Calculated properties

NaPdN (No. 123) by r2SCAN+rVV10 → volume 15.5 Å³ per atom